{"compound": "clean W(110) surface", "system": "dichlorobis(cyclopentadienyl)hafnium adsorbed, simulation cell cross-section 1.13 nm²", "method": "r2SCAN+rVV10", "remark": "the adsorbed molecule has a nearly broken bond", "shortest C–W distance between the molecule and the surface (C in the molecule, W in the surface) [Å]": 2.22, "shortest Cl–W distance between the molecule and the surface (Cl in the molecule, W in the surface) [Å]": 2.51, "shortest Hf–W distance between the molecule and the surface (Hf in the molecule, W in the surface) [Å]": 3.09, "maximum adsorption-induced Hf–C bond stretching in the molecule [%]": 23, "total Bader charge of the adsorbed molecule [e]": -1.36}